NaLaRu2O6 (space group Imm2); MACE-MPA-0 (machine-learned potential); lowest q = 0 optical phonon frequency ν_opt (minus sign if imaginary) 75.47 cm⁻¹
BaPdCdGa2 (space group P4/nmm); MACE-MPA-0 (machine-learned potential); lowest q = 0 optical phonon frequency ν_opt (minus sign if imaginary) 47.38 cm⁻¹
ordered GaSe0.5S0.5, atomically thin sheet; PET-OMat-S (machine-learned potential); lowest q = 0 optical phonon frequency ν_opt (minus sign if imaginary) 57.38 cm⁻¹
Rh2O3 (space group R-3c); PET-OMat-S (machine-learned potential); lowest q = 0 optical phonon frequency ν_opt (minus sign if imaginary) 186.6 cm⁻¹
NaSb (space group P4/mmm), constrained to the NaBi lattice; SevenNet-l3i5 (machine-learned potential); lowest q = 0 optical phonon frequency ν_opt (minus sign if imaginary) 70.26 cm⁻¹
Ta2V2GeSi7 (space group Imm2); PET-OMat-S (machine-learned potential); lowest q = 0 optical phonon frequency ν_opt (minus sign if imaginary) 120.5 cm⁻¹
HfTiZr2O8 (space group Immm), constrained to the HfTiGe2O8 lattice; GGA-PBE; lowest q = 0 optical phonon frequency ν_opt (minus sign if imaginary) -137.9 cm⁻¹
SbSe3 (space group P4/mmm), shear strain of +5.4% between the [001] and [100] directions; r²SCAN; lowest q = 0 optical phonon frequency ν_opt (minus sign if imaginary) 42.51 cm⁻¹